{"formula": "Rb2RuI6(111) slab", "sg": "#225", "case": "slab thickness = 19.1 Å", "xc": "WC", "remark": "doubtful: it includes the strain energy of another functional's geometry", "surface formation energy [J/m^2]": 0.09}
{"formula": "La2PtGe3", "sg": "#25", "xc": "r2SCAN+SOC", "density of states within about 0.4 eV of the Fermi energy [states/eV per atom]": 0.426}
{"formula": "CaSn2Te3", "case": "(001)-oriented slab, approx. thickness: 13 Å, orientation: {110} (parent cubic basis), substitution: Se for outermost Te", "xc": "HISS", "CBM depth below vacuum [eV]": 4.36}
{"formula": "Sc3Ir2Ga4", "case": "(001)-oriented slab, ~14 Å thick, indexed on the ordered crystal's axes, outermost Ga replaced by Zn", "xc": "DFT-HSE06", "density of states within about 0.2 eV of the Fermi energy [states/eV per atom]": 0.448}
{"formula": "ZrTa2WC4", "sg": "#160", "xc": "DFT-r2SCAN", "density of states within about 0.2 eV of the Fermi energy [states/eV per atom]": 0.305}
{"formula": "Ir5Rh4", "sg": "#139", "xc": "MACE-MPA-0 (machine-learned potential)", "E_f [eV atom⁻¹]": -0.02}
{"formula": "Am", "sg": "#139", "case": "neutral interstitial C atom, simulation box of 32 atoms", "xc": "DFT-r2SCAN", "density of states within about 0.4 eV of the Fermi energy [states/eV per atom]": 1.739, "spin polarisation of the electronic states near the Fermi level [%]": 0.60, "total magnetic moment per cell [μ_B]": 0.284, "largest on-site spin moment [μ_B]": 6.516}
{"formula": "Sr2PdIn2", "sg": "#12", "xc": "DFT-PBEsol", "compression modulus [GPa]": 40}
{"formula": "AlGa3S2Se4", "sg": "#1", "xc": "DFT-PBEsol", "remark": "doubtful: it relaxed to a cell whose proportions differ from the given one's by over 8%", "cell volume per atom [Å3/atom]": 23.7}
{"formula": "Zr4TiN5", "sg": "#87", "xc": "DFT-r2SCAN", "lattice parameter a [Å]": 7.154, "unit cell dimension c [Å]": 4.537}
{"formula": "CoNi(10-11) slab", "sg": "#164", "case": "slab thickness = 8.2 Å", "xc": "DFT-r2SCAN", "E_vac − E_F [eV]": 4.40}
{"formula": "Cu2O", "sg": "#224", "lab value": "band gap = 2.1 eV (direct)", "xc": "r2SCANh", "theoretical maximum gap around the Fermi energy [eV]": 1.659, "theoretical energy gap between occupied and unoccupied states [eV]": 1.659}
{"formula": "Cs2K2HgAs2", "sg": "R-3m", "case": "neutral Hg vacancy, 28-atom cell, from the pure elements", "xc": "vdW-DF-cx", "remark": "doubtful: it includes the strain energy of another functional's geometry", "E_form [eV]": 1.64}
{"formula": "YAuSi(11-20) slab", "sg": "#186", "case": "slab thickness = 10.6 Å", "xc": "optB88-vdW", "E_vac − E_F [eV]": 3.90}
{"formula": "SrPdSi", "sg": "P213", "case": "Ag substituting for Pd, 1 in 16", "xc": "DFT-PBEsol", "substitutional energy [eV]": 1.34}
{"formula": "IrCo3Si2", "sg": "#26", "case": "neutral Si-on-Ir antisite, simulation box of 24 atoms", "xc": "DFT-PBEsol", "density of states within about 0.4 eV of the Fermi energy [states/eV per atom]": 0.767, "spin polarisation of the electronic states near the Fermi level [%]": -7.34, "total magnetic moment per cell [μ_B]": 2.527, "largest on-site spin moment [μ_B]": 0.439}
{"formula": "Fe2Pt5Ni5", "sg": "C2/m", "case": "neutral Ni vacancy (next to 4 Ni and 8 Pt), 36-atom cell, from the pure elements", "xc": "SOGGA", "remark": "doubtful: it includes the strain energy of another functional's geometry", "E_form [eV]": 1.73}
{"formula": "Y2ScIn3Se6(010) slab", "sg": "#12", "case": "slab thickness = 6.0 Å", "xc": "HISS", "VBM depth below vacuum [eV]": 4.17}
{"formula": "Co4Hf2SiGe3", "sg": "#38", "xc": "N12", "density of states within about 0.4 eV of the Fermi energy [states/eV per atom]": 0.637, "ΔH_mix relative to Co2HfSi2 (I4/mmm) and Co2HfGe2 (I4/mmm) [meV/atom]": 0.582}
{"formula": "Ge2STe", "case": "sheet", "xc": "DFT (LDA)", "remark": "doubtful", "CBM depth below vacuum [eV]": 3.82}
{"formula": "SrPt2ZnIn", "sg": "I-4m2", "case": "neutral Pt vacancy, 25-atom cell", "xc": "DFT-r2SCAN", "mean radial displacement of the defect's first coordination shell (positive outward) [Å]": -0.002, "greatest distance moved by any host atom [Å]": 0.224}
{"formula": "Rb4PtAs2", "sg": "#166", "case": "Sn at the As position, 1-in-8 replacement", "xc": "r2SCAN+SOC", "remark": "doubtful: it includes the strain energy of another functional's geometry", "substitutional energy [eV]": 1.21}
{"formula": "Hf3Cu5", "sg": "P4/mmm", "xc": "DFT-PBEsol", "cell volume per atom [Å3/atom]": 15.0}
{"formula": "alpha-LiNbWO6(100) slab", "case": "slab thickness = 7.0 Å", "xc": "DFT-PBEsol", "CBM depth below vacuum [eV]": 4.92}